DFT results

Cl-substituted α-quartz SiO2(0001) (9.7 geminal silanols nm⁻² before, 9.7 nm⁻² OH → Cl), recoil ejection of OSiCl3 from the surface, kick along the outward normal to the group OSiCl3 as a whole, which has 1 O-Si bond to the surface and whose O lies 2.95 Å below the highest atom, 1.44 nm² cell at 0 K / DFT-r2SCAN / length of its O-Si bond to the surface (before the kick): 1.62 Å / O-Si bond length within the group (before the kick): 1.60 Å / mean Cl-Si bond length within the group (before the kick): 2.01 Å / total Bader charge of the group (before the kick): -0.82 e / Bader charge of the kicked O (before the kick): -1.62 e / mean Bader charge of the Si bonded to it (before the kick): 3.24 e